{"formula": "amorphous SiO2 with 4.1 OH per nm²", "case": "band of the rock of CH3 bonded to C (2 modes per cell) at the reacting site after the step O-H* + SiMe3(NEt2) → O-SiMe2(NEt2)* + CH4, 1.5 nm² cell", "xc": "rev-vdW-DF2", "remark": "not checked against measurements; one small patch, and a learned potential made the glass; the product may have lower forms", "infrared intensity (per cell, field normal to the surface) [km/mol]": 15}